Relaxed structures from a DFT study of interstitial O near the interface of Hf0.5Zr0.5O2/SiO2 on Si(001)

They can include metastable forms and reference structures, such as a clean host or a free molecule. Learned potentials proposed many of the starting structures, and made any amorphous part.

A periodic cell (H4Hf17O131Si122Zr16), relaxed in r2SCAN:
290
Lattice="10.8885 0 0 0 10.8885 0 1.0861 -0.355 38.0228" pbc="T T T"
O 2.86 2.721 0.142
O 8.33 8.107 0.199
Si 4.036 3.85 0.287
Si 9.467 9.271 0.261
Si 1.596 1.725 0.417
Si 2.015 7.052 0.375
Si 4.119 9.387 0.418
Si 7.207 6.973 0.504
Si 7.514 1.796 0.573
Si 9.189 3.574 0.606
Si 0.253 8.15 1.538
Si 2.837 0.047 1.611
Si 8.492 0.018 1.715
Si 5.681 2.781 1.656
Si 3.036 5.461 1.716
Si 8.318 5.381 1.796
Si 5.644 8.196 1.75
Si 0.11 2.76 1.853
Si 4.283 1.371 2.975
Si 9.799 6.79 2.992
Si 1.544 9.525 2.998
Si 1.573 4.152 3.068
Si 4.354 6.796 3.127
Si 7.049 9.569 3.05
Si 9.796 1.288 3.194
Si 6.94 4.099 3.16
Si 5.643 0.021 4.384
Si 2.942 2.732 4.374
Si 8.362 2.699 4.44
Si 0.228 5.484 4.437
Si 2.926 8.181 4.385
Si 8.42 8.159 4.367
Si 5.659 5.461 4.534
Si 0.272 10.829 4.492
Si 1.624 1.363 5.787
Si 6.997 1.353 5.783
Si 4.267 4.071 5.801
Si 9.75 4.082 5.773
Si 1.585 6.835 5.781
Si 7.076 6.827 5.803
Si 4.302 9.532 5.762
Si 9.753 9.487 5.794
Si 8.38 -0.016 7.113
Si 0.232 2.718 7.131
Si 5.654 2.72 7.138
Si 2.927 5.46 7.134
Si 5.68 8.18 7.136
Si 2.969 0.007 7.159
Si 8.411 5.439 7.162
Si 0.224 8.148 7.163
Si 9.738 1.346 8.474
Si 4.335 1.365 8.524
Si 1.582 4.101 8.493
Si 7.02 4.069 8.497
Si 4.315 6.794 8.49
Si 9.765 6.793 8.538
Si 1.591 9.515 8.498
Si 7.049 9.532 8.505
Si 11.078 -0.036 9.83
Si 8.37 2.691 9.85
Si 2.975 2.768 9.839
Si 5.717 0.012 9.87
Si 5.67 5.43 9.861
Si 11.119 5.426 9.887
Si 2.973 8.165 9.854
Si 8.39 8.162 9.879
Si 1.583 1.362 11.078
Si 9.708 4.061 11.198
Si 1.61 6.804 11.216
Si 7.015 6.795 11.223
Si 4.377 9.518 11.195
Si 7.054 1.343 11.29
Si 4.342 4.085 11.274
Si 9.73 9.521 11.269
Si 2.991 0.066 12.402
Si 11.083 2.634 12.443
Si 8.362 5.434 12.577
Si 2.989 5.495 12.602
Si 5.709 8.165 12.626
Si 11.137 8.157 12.579
Si 8.358 -0.054 12.702
Si 5.705 2.71 12.662
Si 1.558 4.02 13.714
Si 1.698 9.587 13.752
Si 4.309 1.286 13.931
Si 9.814 1.3 13.948
Si 9.763 6.787 13.924
Si 7.043 4.094 14.042
Si 4.287 6.894 14.037
Si 7.03 9.461 14.155
Si 2.661 2.498 15.064
Si 10.968 5.16 15.077
Si 0.598 0.163 15.181
Si 8.758 2.943 15.212
Si 3.313 8.738 15.213
Si 5.121 10.374 15.244
Si 5.88 5.749 15.312
Si 8.275 7.821 15.445
O 1.601 1.378 15.619
O 9.876 4.064 15.691
O 7.091 6.747 15.769
H 0.875 5.793 16.152
O 3.108 3.315 16.397
H 5.392 -0.081 16.645
O 8.211 2.176 16.55
O 11.261 10.228 16.587
O 5.126 5.409 16.718
O 2.521 8.585 16.673
O 8.972 8.077 16.918
Si 1.344 9.319 17.539
Si 2.648 3.353 17.948
O 6.546 3.606 17.9
Si 7.9 2.73 18.041
O 10.081 5.891 17.977
O 1.121 3.941 18.074
Si 5.346 4.666 18.126
Si 9.828 7.483 18.172
O 11.267 8.224 18.237
O 2.764 1.862 18.546
O 9.287 3.449 18.527
O 3.872 4.188 18.639
Si 10.562 4.481 18.643
O 2.081 10.202 18.681
O 7.437 1.546 19.019
O 5.939 5.615 19.298
Si 2.152 0.717 19.491
O 9.007 7.726 19.578
O 0.624 1.21 19.779
O 6.649 10.07 19.962
Si 7.57 0.507 20.236
O 10.809 4.755 20.211
O 9.17 0.163 20.285
Si 6.435 5.215 20.789
O 2.974 0.575 20.872
Si 10.421 0.952 20.908
O 7.882 4.546 20.996
Si 9.227 7.973 21.169
Hf 6.034 8.819 21.337
O 5.39 4.137 21.45
O 6.415 6.673 21.521
O 10.454 8.881 21.496
O 7.224 1.113 21.686
O 10.032 2.329 21.745
O 3.36 5.725 21.695
Zr 9.756 4.441 21.798
O 4.19 8.226 21.91
O 9.349 6.575 22.022
O 7.919 8.604 22.016
O 11.073 0.197 22.205
O 2.95 3.127 22.194
Si 4.007 4.338 22.219
O 1.61 7.6 22.157
Si 3.092 7.146 22.402
O 5.406 10.303 22.599
Hf 3.204 0.99 22.795
Zr 0.718 9.123 23.1
O 11.314 4.686 23.182
O 2.589 9.928 23.284
Zr 7.652 6.646 23.355
Hf 6.633 0.864 23.569
O 4.949 1.942 23.583
Hf 10.449 1.412 23.735
O 1.601 1.789 23.686
O 3.943 4.572 23.877
O 8.885 4.907 23.863
O 6.543 5.011 23.917
O 8.5 2.003 24.005
Hf 1.964 3.813 24.128
O 3.392 7.175 24.075
O 5.919 7.625 24.082
Zr 4.468 9.194 24.166
O 11.504 7.744 24.684
O 10.617 10.583 24.699
Zr 10.432 5.908 24.875
O 8.756 7.429 24.859
O 6.271 10.179 24.919
Hf 5.1 5.935 25.048
O 3.726 0.333 25.054
O 11.104 2.867 25.139
Zr 7.66 3.625 25.127
O 1.462 5.41 25.479
O 6.662 1.711 25.559
Zr 4.581 2.259 25.743
O 10.216 3.795 25.814
O 2.727 3.003 25.895
O 5.634 4.037 26.009
Hf 2.168 7.308 26.032
O 3.695 8.781 26.064
O 6.703 6.32 26.41
O 3.79 6.046 26.558
O 8.644 9.784 26.574
Zr 6.847 -0.21 26.814
O 9.771 6.051 26.759
Hf 10.546 10.513 26.794
O 1.44 0.848 26.872
Hf 8.308 7.618 26.867
O 1.241 9.153 26.878
Zr 3.004 10.52 26.916
O 9.92 1.526 27.148
O 7.948 3.782 27.082
Hf 0.858 2.798 27.253
O 4.713 0.926 27.363
O 6.519 8.847 27.632
Zr 6.471 4.963 27.992
O 1.881 6.907 28.069
O 9.91 7.961 28.184
O 7.271 1.153 28.276
O 2.227 3.788 28.36
O 10.366 3.963 28.449
Hf 8.856 2.538 28.517
O 4.873 3.704 28.547
Zr 3.339 5.513 28.557
O 7.968 6.226 28.67
Hf 9.896 5.896 28.924
O 5.162 6.464 28.941
O 2.757 9.743 28.907
O 10.614 10.377 28.894
Zr 11.691 8.542 29.026
Zr 5.582 1.904 29.286
O 0.895 1.896 29.384
O 7.264 3.479 29.534
Hf 5.751 8.382 29.464
O 5.37 10.51 29.718
O 3.691 1.529 29.955
O 11.089 6.953 30.222
Hf 2.321 2.996 30.27
O 9.248 1.902 30.399
O 2.857 5.114 30.442
O 7.35 8.249 30.469
Hf 3.555 10.384 30.574
Zr 10.865 0.511 30.651
O 9.481 4.738 30.886
O 4.386 8.514 30.976
O 0.905 9.393 30.952
O 5.815 2.499 31.353
Zr 7.884 3.271 31.535
O 1.928 0.902 31.674
O 1.006 3.713 31.718
Si 7.69 8.437 32.034
O 3.47 3.39 32.144
Si 10.546 4.539 32.072
O 7.022 4.971 32.179
Hf 11.151 7.897 32.219
O 2.375 7.242 32.335
O 9.156 7.878 32.279
O 9.866 0.101 32.371
O 7.441 9.983 32.417
Si 4.792 2.611 32.614
Zr 2.49 5.207 32.558
O 11.206 5.847 32.737
O 7.792 1.723 32.764
O 3.156 9.864 32.766
O 6.482 7.631 32.863
Si 8.4 0.259 33.032
O 4.223 1.135 33.001
Hf 4.031 7.995 33.036
Si 2.708 0.502 33.07
O 4.7 5.989 33.054
O 9.75 3.616 33.183
Si 6.346 5.984 33.204
O 5.407 3.337 33.939
O 11.182 8.738 34.017
O 1.885 0.805 34.392
O 2.418 5.233 34.519
O 7.168 5.865 34.609
O 8.266 0.075 34.656
Si 9.97 3.461 34.84
O 3.385 7.662 34.898
O 11.497 2.908 35.178
O 9.241 7.49 35.332
O 8.779 2.527 35.368
O 3.469 2.55 35.425
O 9.62 4.935 35.392
Si 10.738 8.162 35.449
Si 1.939 1.967 35.534
Si 5.097 2.807 35.466
Si 2.426 6.494 35.534
O 6.189 1.583 35.606
Si 8.469 6.084 35.571
Si 7.802 1.256 35.657
O 11.805 7.005 35.83
O 5.434 3.816 36.705
O 10.795 9.249 36.688
O 1.861 1.266 36.995
O 2.87 5.916 36.988
O 7.849 6.019 37.071
O 8.14 0.791 37.158
H 5.858 9.602 37.231
H 10.764 3.646 37.303
O 4.127 7.894 37.964

A periodic cell (H4Hf17O131Si122Zr16), relaxed in r2SCAN:
290
Lattice="10.8885 0 0 0 10.8885 0 1.0861 -0.355 38.0228" pbc="T T T"
O 2.871 2.729 0.136
O 8.338 8.109 0.197
Si 4.045 3.86 0.285
Si 9.475 9.273 0.264
Si 1.607 1.734 0.413
Si 2.022 7.054 0.38
Si 4.126 9.389 0.417
Si 7.22 6.97 0.5
Si 7.526 1.802 0.568
Si 9.202 3.58 0.601
Si 0.262 8.154 1.542
Si 2.847 0.054 1.61
Si 8.501 0.024 1.714
Si 5.692 2.788 1.652
Si 3.046 5.466 1.722
Si 5.655 8.197 1.745
Si 8.332 5.385 1.798
Si 0.121 2.767 1.853
Si 4.294 1.379 2.974
Si 9.809 6.795 2.998
Si 1.554 9.532 2.999
Si 7.057 9.573 3.049
Si 1.583 4.157 3.072
Si 4.367 6.803 3.129
Si 9.806 1.294 3.194
Si 6.951 4.103 3.161
Si 5.653 0.028 4.385
Si 2.954 2.739 4.378
Si 8.374 2.705 4.443
Si 0.24 5.491 4.442
Si 2.938 8.189 4.387
Si 8.43 8.167 4.37
Si 5.671 5.468 4.537
Si 0.282 10.837 4.494
Si 1.634 1.371 5.791
Si 7.008 1.36 5.786
Si 4.279 4.079 5.805
Si 9.761 4.089 5.778
Si 1.598 6.843 5.785
Si 7.086 6.836 5.808
Si 4.312 9.54 5.765
Si 9.763 9.496 5.798
Si 8.392 -0.005 7.119
Si 0.243 2.726 7.137
Si 5.666 2.728 7.143
Si 2.939 5.469 7.14
Si 5.691 8.19 7.143
Si 2.981 0.015 7.162
Si 8.423 5.448 7.167
Si 0.236 8.156 7.166
Si 4.345 1.374 8.529
Si 9.748 1.358 8.484
Si 1.594 4.11 8.501
Si 7.033 4.078 8.502
Si 4.327 6.805 8.499
Si 9.78 6.801 8.543
Si 1.6 9.526 8.503
Si 7.06 9.543 8.511
Si 11.089 -0.025 9.838
Si 2.987 2.776 9.846
Si 5.73 0.026 9.876
Si 8.382 2.706 9.864
Si 5.684 5.439 9.867
Si 11.13 5.434 9.898
Si 2.982 8.178 9.861
Si 8.405 8.171 9.882
Si 1.592 1.375 11.088
Si 9.72 4.073 11.22
Si 1.619 6.815 11.224
Si 7.035 6.803 11.226
Si 4.388 9.535 11.199
Si 7.063 1.359 11.304
Si 4.36 4.09 11.28
Si 9.738 9.532 11.277
Si 3.007 0.086 12.412
Si 11.092 2.639 12.464
Si 3.006 5.501 12.599
Si 8.376 5.453 12.602
Si 5.727 8.177 12.616
Si 11.14 8.165 12.587
Si 8.366 -0.041 12.712
Si 5.721 2.727 12.687
Si 1.573 4.038 13.718
Si 1.712 9.592 13.742
Si 4.317 1.305 13.955
Si 9.819 1.301 13.975
Si 9.767 6.813 13.957
Si 4.322 6.894 14.018
Si 7.061 4.114 14.076
Si 7.028 9.474 14.155
Si 2.662 2.52 15.085
Si 10.991 5.183 15.084
Si 0.621 0.158 15.184
Si 8.78 2.959 15.245
Si 3.324 8.71 15.182
Si 5.895 5.776 15.344
Si 5.115 10.372 15.251
Si 8.272 7.865 15.475
O 1.599 1.395 15.602
O 9.912 4.073 15.701
O 7.101 6.776 15.827
H 0.924 5.805 16.144
O 3.06 3.305 16.452
O 8.235 2.221 16.602
O 2.51 8.47 16.617
O 11.344 10.234 16.602
H 5.393 -0.101 16.656
O 5.086 5.44 16.725
O 8.967 8.216 16.933
Si 1.43 9.297 17.522
O 6.496 3.634 17.886
O 10.046 6.012 17.862
Si 2.568 3.381 17.993
Si 7.882 2.817 18.069
O 1.064 4.029 18.099
Si 5.293 4.686 18.134
Si 9.832 7.593 18.173
O 11.292 8.298 18.281
O 9.229 3.618 18.538
O 2.563 1.91 18.641
Si 10.514 4.641 18.615
O 2.349 10.153 18.563
O 3.828 4.188 18.66
O 7.452 1.657 19.087
O 5.887 5.637 19.304
Si 2.168 0.598 19.48
O 9.027 7.796 19.599
O 0.563 0.626 19.726
O 6.494 10.2 19.99
O 10.747 5.075 20.144
Si 7.45 0.606 20.3
O 9.005 0.129 20.406
Si 6.348 5.287 20.819
O 2.952 0.577 20.889
Si 10.384 0.768 20.887
O 10.312 2.467 21.051
O 7.821 4.693 21.077
Si 9.196 8.091 21.192
Hf 5.939 8.887 21.334
O 5.283 4.223 21.469
O 6.313 6.76 21.518
O 10.399 9.044 21.52
O 7.089 1.235 21.736
Zr 9.759 4.619 21.75
O 3.242 5.8 21.704
O 4.097 8.293 21.949
O 7.84 8.675 21.986
O 9.338 6.709 22.1
O 2.855 3.173 22.183
Si 3.884 4.406 22.229
O 1.508 7.713 22.212
O 10.868 0.384 22.382
O 9.625 2.605 22.361
Si 2.98 7.217 22.422
O 5.342 10.343 22.627
Hf 3.137 1.089 22.803
O 11.308 4.875 23.145
Zr 11.531 9.274 23.165
Zr 7.566 6.692 23.347
O 2.515 10.028 23.311
Hf 6.547 0.886 23.619
O 4.872 1.995 23.628
O 1.546 1.85 23.741
O 6.44 5.068 23.841
O 3.815 4.63 23.889
O 8.837 4.938 23.956
Hf 10.398 1.55 24.088
O 3.311 7.23 24.095
O 5.85 7.66 24.089
O 8.371 1.95 24.198
Hf 1.814 3.861 24.199
Zr 4.393 9.233 24.168
O 11.456 7.863 24.722
Zr 10.407 6.057 24.777
O 8.699 7.509 24.83
O 10.632 10.592 24.813
O 6.222 10.169 24.935
Hf 5.014 5.967 25.02
O 3.685 0.361 25.11
Zr 7.495 3.666 25.064
O 10.971 3.139 25.309
O 1.372 5.504 25.506
O 6.51 1.702 25.629
Zr 4.505 2.248 25.808
O 2.659 3.053 25.948
O 5.566 4.07 25.96
Hf 2.123 7.338 26.068
O 3.68 8.789 26.087
O 6.691 6.296 26.358
O 3.749 6.07 26.567
O 8.587 9.776 26.594
O 9.759 6.023 26.662
Zr 6.777 -0.233 26.826
Hf 8.275 7.61 26.835
O 1.425 0.807 26.912
O 1.243 9.135 26.946
Hf 10.494 10.438 26.865
O 7.977 3.768 26.968
Zr 2.99 10.492 26.972
O 9.906 1.485 27.079
Hf 0.907 2.751 27.207
O 4.675 0.885 27.422
O 6.487 8.797 27.627
Zr 6.473 4.943 27.939
O 1.858 6.879 28.111
O 9.934 7.952 28.106
O 7.27 1.143 28.255
O 10.368 3.94 28.263
O 2.225 3.771 28.396
Hf 8.859 2.516 28.453
O 4.883 3.644 28.461
Zr 3.327 5.486 28.557
O 7.997 6.195 28.609
Hf 9.928 5.881 28.821
O 5.188 6.403 28.925
O 10.582 10.355 28.948
O 2.745 9.719 28.961
Zr 11.687 8.527 29.068
Zr 5.591 1.892 29.273
O 0.887 1.881 29.431
O 7.275 3.481 29.469
Hf 5.76 8.329 29.468
O 5.397 10.467 29.719
O 3.713 1.506 29.971
O 11.04 6.942 30.206
O 9.232 1.893 30.348
Hf 2.332 2.962 30.286
O 2.897 5.093 30.456
O 7.366 8.201 30.466
Hf 3.597 10.363 30.597
Zr 10.866 0.506 30.68
O 9.523 4.689 30.809
O 4.396 8.471 30.974
O 11.768 9.373 30.989
O 5.814 2.537 31.326
Zr 7.896 3.267 31.487
O 1.954 0.874 31.689
O 1.021 3.693 31.722
Si 10.552 4.518 32.032
Si 7.691 8.426 32.031
O 3.467 3.365 32.17
O 7.062 4.978 32.159
Hf 11.143 7.873 32.236
O 2.377 7.223 32.343
O 9.153 7.873 32.306
O 9.858 0.136 32.396
O 7.443 9.979 32.382
Si 4.812 2.61 32.61
Zr 2.492 5.185 32.562
O 7.766 1.726 32.725
O 11.201 5.823 32.715
O 3.203 9.848 32.775
O 6.485 7.625 32.867
Si 8.375 0.267 33.02
O 4.266 1.12 32.991
Hf 4.043 7.964 33.041
Si 2.748 0.487 33.078
O 9.743 3.605 33.145
O 4.72 5.964 33.053
Si 6.367 5.97 33.195
O 5.428 3.336 33.936
O 11.193 8.729 34.023
O 1.926 0.787 34.401
O 2.418 5.225 34.523
O 8.22 0.075 34.639
O 7.183 5.854 34.603
Si 9.973 3.448 34.804
O 3.398 7.645 34.903
O 11.499 2.89 35.145
O 8.78 2.518 35.336
O 9.254 7.48 35.335
O 3.474 2.566 35.415
O 9.634 4.923 35.363
Si 1.949 1.967 35.525
Si 5.102 2.822 35.466
Si 2.434 6.484 35.542
Si 10.748 8.156 35.456
O 6.185 1.595 35.622
Si 8.486 6.071 35.564
Si 7.795 1.259 35.653
O 11.815 7.001 35.839
O 5.436 3.835 36.702
O 10.804 9.249 36.689
O 1.868 1.281 36.992
O 2.878 5.909 36.996
O 8.158 0.798 37.149
O 7.874 6 37.067
H 5.863 9.603 37.229
H 10.773 3.649 37.294
O 4.131 7.897 37.963

A periodic cell (H4Hf17O131Si122Zr16), relaxed in r2SCAN:
290
Lattice="10.8885 0 0 0 10.8885 0 1.0861 -0.355 38.0228" pbc="T T T"
O 2.871 2.729 0.136
O 8.339 8.109 0.197
Si 4.045 3.86 0.284
Si 9.475 9.273 0.264
Si 1.607 1.734 0.413
Si 2.023 7.054 0.379
Si 4.127 9.388 0.416
Si 7.22 6.97 0.5
Si 7.526 1.803 0.567
Si 9.202 3.58 0.601
Si 0.262 8.154 1.542
Si 2.848 0.053 1.609
Si 8.501 0.024 1.714
Si 5.692 2.788 1.651
Si 3.047 5.466 1.722
Si 5.655 8.197 1.745
Si 8.332 5.385 1.798
Si 0.122 2.766 1.853
Si 4.294 1.379 2.974
Si 9.81 6.795 2.997
Si 1.555 9.532 2.998
Si 7.058 9.573 3.048
Si 1.584 4.157 3.072
Si 4.367 6.803 3.129
Si 9.807 1.294 3.193
Si 6.951 4.103 3.16
Si 5.654 0.028 4.384
Si 2.954 2.739 4.377
Si 8.374 2.705 4.442
Si 0.24 5.49 4.442
Si 2.938 8.189 4.386
Si 8.43 8.167 4.37
Si 5.672 5.468 4.537
Si 0.283 10.837 4.494
Si 1.635 1.371 5.791
Si 7.008 1.36 5.785
Si 4.279 4.079 5.805
Si 9.762 4.089 5.777
Si 1.598 6.843 5.785
Si 7.087 6.835 5.808
Si 4.313 9.54 5.765
Si 9.764 9.496 5.798
Si 8.392 -0.005 7.119
Si 0.244 2.726 7.137
Si 5.666 2.728 7.142
Si 2.94 5.469 7.14
Si 5.691 8.19 7.142
Si 2.981 0.015 7.162
Si 8.423 5.448 7.166
Si 0.236 8.156 7.166
Si 4.346 1.374 8.528
Si 9.748 1.358 8.484
Si 1.594 4.11 8.5
Si 7.034 4.077 8.502
Si 4.327 6.804 8.499
Si 9.78 6.801 8.542
Si 1.6 9.525 8.503
Si 7.061 9.543 8.511
Si 11.089 -0.025 9.838
Si 2.987 2.776 9.846
Si 5.731 0.026 9.876
Si 8.382 2.705 9.864
Si 5.685 5.438 9.867
Si 11.13 5.434 9.897
Si 2.982 8.178 9.861
Si 8.405 8.171 9.882
Si 1.592 1.375 11.088
Si 9.72 4.073 11.22
Si 1.619 6.815 11.224
Si 7.036 6.802 11.226
Si 4.389 9.535 11.199
Si 7.064 1.359 11.303
Si 4.36 4.09 11.279
Si 9.739 9.532 11.277
Si 3.007 0.085 12.411
Si 11.092 2.638 12.464
Si 3.006 5.501 12.598
Si 8.376 5.452 12.602
Si 5.727 8.176 12.616
Si 11.14 8.164 12.587
Si 8.366 -0.041 12.712
Si 5.721 2.727 12.687
Si 1.573 4.037 13.717
Si 1.713 9.592 13.742
Si 4.317 1.304 13.955
Si 9.819 1.301 13.974
Si 9.767 6.812 13.957
Si 4.321 6.894 14.018
Si 7.061 4.113 14.076
Si 7.029 9.474 14.154
Si 2.663 2.52 15.085
Si 10.991 5.182 15.084
Si 0.621 0.158 15.184
Si 8.78 2.958 15.245
Si 3.324 8.71 15.183
Si 5.895 5.776 15.344
Si 5.116 10.371 15.251
Si 8.273 7.865 15.474
O 1.599 1.394 15.601
O 9.912 4.073 15.7
O 7.101 6.776 15.826
H 0.924 5.804 16.144
O 3.059 3.305 16.452
O 8.235 2.221 16.602
O 2.511 8.47 16.617
O 11.345 10.234 16.602
H 5.393 -0.101 16.656
O 5.086 5.441 16.725
O 8.967 8.215 16.933
Si 1.43 9.297 17.522
O 6.496 3.635 17.885
O 10.046 6.012 17.862
Si 2.568 3.381 17.992
Si 7.882 2.817 18.069
O 1.064 4.029 18.099
Si 5.293 4.687 18.134
Si 9.832 7.593 18.173
O 11.292 8.298 18.281
O 9.229 3.617 18.538
O 2.563 1.91 18.64
Si 10.514 4.641 18.615
O 2.349 10.152 18.563
O 3.828 4.188 18.66
O 7.45 1.657 19.088
O 5.887 5.637 19.304
Si 2.168 0.598 19.48
O 9.027 7.795 19.599
O 0.563 0.626 19.726
O 6.493 10.2 19.99
O 10.747 5.075 20.144
Si 7.45 0.605 20.3
O 9.005 0.128 20.403
Si 6.347 5.287 20.819
O 2.952 0.577 20.889
Si 10.384 0.768 20.886
O 10.311 2.466 21.051
O 7.821 4.694 21.077
Si 9.196 8.091 21.192
Hf 5.939 8.888 21.334
O 5.282 4.222 21.47
O 6.312 6.76 21.519
O 10.399 9.043 21.519
O 7.091 1.233 21.736
Zr 9.759 4.619 21.75
O 3.242 5.8 21.704
O 4.097 8.293 21.95
O 7.84 8.675 21.985
O 9.338 6.709 22.1
O 2.855 3.173 22.184
Si 3.884 4.406 22.23
O 1.508 7.713 22.212
O 10.866 0.384 22.382
O 9.626 2.606 22.362
Si 2.98 7.216 22.423
O 5.341 10.344 22.627
Hf 3.137 1.089 22.803
O 11.308 4.876 23.145
Zr 11.531 9.274 23.165
Zr 7.566 6.692 23.347
O 2.514 10.028 23.311
Hf 6.547 0.886 23.619
O 4.873 1.995 23.628
O 1.546 1.849 23.74
O 6.439 5.068 23.842
O 3.814 4.63 23.889
O 8.836 4.938 23.956
Hf 10.398 1.55 24.089
O 3.311 7.23 24.095
O 5.85 7.66 24.089
O 8.371 1.95 24.198
Hf 1.813 3.861 24.198
Zr 4.393 9.233 24.169
O 11.455 7.863 24.722
Zr 10.407 6.057 24.777
O 8.699 7.509 24.83
O 10.631 10.591 24.813
O 6.222 10.169 24.934
Hf 5.013 5.967 25.021
O 3.685 0.361 25.109
Zr 7.495 3.666 25.064
O 10.971 3.139 25.309
O 1.372 5.504 25.506
O 6.509 1.702 25.63
Zr 4.505 2.248 25.807
O 2.658 3.053 25.948
O 5.566 4.07 25.961
Hf 2.123 7.338 26.068
O 3.68 8.79 26.087
O 6.69 6.296 26.359
O 3.749 6.07 26.567
O 8.586 9.776 26.594
O 9.759 6.023 26.662
Zr 6.777 -0.233 26.826
Hf 8.275 7.61 26.835
O 1.425 0.807 26.912
O 1.243 9.135 26.946
Hf 10.494 10.438 26.865
O 7.977 3.768 26.968
Zr 2.99 10.493 26.972
O 9.906 1.485 27.079
Hf 0.906 2.751 27.207
O 4.674 0.886 27.422
O 6.486 8.798 27.627
Zr 6.473 4.943 27.939
O 1.858 6.879 28.111
O 9.933 7.953 28.106
O 7.269 1.144 28.255
O 10.368 3.941 28.263
O 2.225 3.771 28.396
Hf 8.859 2.516 28.453
O 4.883 3.645 28.462
Zr 3.327 5.487 28.557
O 7.997 6.196 28.61
Hf 9.928 5.881 28.821
O 5.188 6.404 28.925
O 10.582 10.356 28.949
O 2.745 9.719 28.961
Zr 11.687 8.527 29.068
Zr 5.59 1.892 29.273
O 0.887 1.881 29.43
O 7.275 3.482 29.469
Hf 5.76 8.33 29.468
O 5.396 10.468 29.718
O 3.713 1.506 29.971
O 11.039 6.942 30.206
O 9.232 1.893 30.348
Hf 2.332 2.962 30.286
O 2.896 5.094 30.456
O 7.366 8.202 30.466
Hf 3.597 10.364 30.597
Zr 10.866 0.506 30.68
O 9.522 4.69 30.809
O 4.396 8.471 30.974
O 11.769 9.373 30.989
O 5.814 2.537 31.326
Zr 7.896 3.268 31.487
O 1.953 0.875 31.689
O 1.021 3.693 31.723
Si 10.552 4.518 32.032
Si 7.691 8.426 32.031
O 3.467 3.366 32.169
O 7.061 4.978 32.159
Hf 11.143 7.874 32.236
O 2.377 7.224 32.343
O 9.153 7.874 32.306
O 9.858 0.136 32.396
O 7.442 9.98 32.382
Si 4.812 2.61 32.61
Zr 2.491 5.186 32.562
O 7.766 1.727 32.726
O 11.201 5.824 32.715
O 3.202 9.849 32.775
O 6.485 7.625 32.867
Si 8.375 0.268 33.02
O 4.266 1.121 32.99
Hf 4.042 7.965 33.041
Si 2.747 0.488 33.078
O 9.742 3.605 33.145
O 4.719 5.965 33.053
Si 6.366 5.971 33.195
O 5.427 3.337 33.935
O 11.192 8.73 34.023
O 1.926 0.788 34.401
O 2.418 5.226 34.523
O 8.219 0.076 34.639
O 7.183 5.854 34.602
Si 9.973 3.449 34.804
O 3.398 7.645 34.903
O 11.499 2.891 35.145
O 8.78 2.519 35.335
O 9.254 7.481 35.334
O 3.474 2.566 35.414
O 9.634 4.923 35.363
Si 1.949 1.968 35.525
Si 5.101 2.823 35.465
Si 2.434 6.484 35.542
Si 10.748 8.157 35.456
O 6.185 1.595 35.622
Si 8.485 6.072 35.563
Si 7.795 1.26 35.653
O 11.814 7.002 35.839
O 5.436 3.835 36.702
O 10.804 9.249 36.689
O 1.868 1.282 36.992
O 2.877 5.909 36.996
O 8.157 0.799 37.148
O 7.874 6.001 37.067
H 5.864 9.602 37.228
H 10.773 3.649 37.294
O 4.133 7.896 37.963
